First-principles data

Calculations on PF2* → PF* + F* on the Al-terminated NiAl(100) surface with RPBE//rev-vdW-DF2 (remark: not checked against measurements; an adsorbate has partly split) yield a ΔE_rxn (species adsorbed separately) of -1.29 eV.